DFT results

Compound, Case, Functional, Remark, Isotropic Ga-69 hyperfine coupling of the atom with the most spin (charge state +2) [MHz]
missing arsenic atom near the interface of Al0.25Ga0.75As coherently grown on GaAs(001), "interface 1, 9.2 Å into GaAs, 4×Ga coordination", HSE, one site in one model; this method missed its lab check, 211.3